the gas-phase dissociative ionization e⁻ + AlF3(SMe2) → AlF3 + Me2S⁺ + 2 e⁻ was studied in ωB97M-V//ωB97X-D3(BJ) (remark: not checked against measurements), where its thermodynamic threshold energy at 0 K equals 9.84 eV.
Within ωB97M-V//ωB97X-D3(BJ), the gas-phase ion-pair formation e⁻ + RuCpCl → RuCl⁺ + Cp⁻ + e⁻ (remark: not checked against measurements; unsure, as CCSD(T) disagrees) is found to have a thermodynamic threshold energy at 0 K of 10.75 eV.
Within ωB97M-V//ωB97X-D3(BJ), the gas-phase dissociative electron attachment e⁻ + Ge(OH)(OiPr) → Ge(OH)⁻ + OiPr (remark: not checked against measurements) is found to have a thermodynamic threshold energy at 0 K of 3.49 eV.
Within ωB97M-V//ωB97X-D3(BJ), the gas-phase dissociative ionization e⁻ + SiH3(iPr) → SiH2(iPr) + H⁺ + 2 e⁻ (remark: not checked against measurements) is found to have a thermodynamic threshold energy at 0 K of 17.41 eV.
Within r2SCAN-D4//ωB97X-D3(BJ), the gas-phase dissociative ionization e⁻ + CrO2F2 → CrO2F + F⁺ + 2 e⁻ (remark: not checked against measurements; the double hybrid and the other functionals disagree) is found to have a thermodynamic threshold energy at 0 K of 22.30 eV.
Within ωB97M-V//ωB97X-D3(BJ), the gas-phase dissociative electron attachment e⁻ + SiEt(OMe)3 → SiEt(OMe)2⁻ + OCH3 (remark: not checked against measurements) is found to have a thermodynamic threshold energy at 0 K of 3.99 eV.
the gas-phase dissociative electron attachment e⁻ + Mo(MeCp)(CO)2(NO) → Mo(MeCp)(CO)(NO)⁻ + CO was studied in B2GP-PLYP-D3(BJ)//ωB97X-D3(BJ) (remark: not checked against measurements; spin-contaminated), where its thermodynamic threshold energy at 0 K equals 1.33 eV.
Within r2SCAN-D4//ωB97X-D3(BJ), the S⁻ + CS⁺ ion-pair channel of gas-phase CS2 under electron impact (remark: not checked against measurements) is found to have a thermodynamic threshold energy at 0 K of 14.11 eV.
Within r2SCAN-D4//ωB97X-D3(BJ), the gas-phase dissociative electron attachment e⁻ + Te(tBu)2 → Te(tBu)⁻ + tBu (remark: not checked against measurements) is found to have a thermodynamic threshold energy at 0 K of -0.11 eV.
Within CCSD(T)//ωB97X-D3(BJ), the gas-phase dissociative ionization e⁻ + Y(vinyl)Cl2 → YCl2⁺ + C2H3 + 2 e⁻ (remark: not checked against measurements) is found to have a thermodynamic threshold energy at 0 K of 10.17 eV.
Within CCSD(T)//ωB97X-D3(BJ), the dissociative attachment of a free electron to CFI2 (gas phase, products CFI⁻ and I) (remark: not checked against measurements) is found to have a thermodynamic threshold energy at 0 K of -0.19 eV.
Within PBE0-D3(BJ)//ωB97X-D3(BJ), the gas-phase dissociative electron attachment e⁻ + Te(SiMe3)Cl → Te(SiMe3) + Cl⁻ (remark: not checked against measurements) is found to have a thermodynamic threshold energy at 0 K of -0.89 eV.